Simulation summary

PtPdAuIn (space group Pmm2), under biaxial strain of -1% in the (001) plane by PET-OMat-S (machine-learned potential) -> volume 17.1 Å³/atom